DFT results

PBEsol on HSE06 geometries gives the (B<sub>Ga</sub> + Ga<sub>As</sub>) complex in ZB GaAs (charge -1, spin 1/2, about Cs symmetry, nucleus: As with 4 Ga at 2.46 Å, 8.01 Å from the atom with the most spin, mean of 2 alike) (remark: rough, as it's sensitive to the k-mesh) a quadrupole coupling constant e²qQ/h of ⁷⁵As of -9.48 MHz.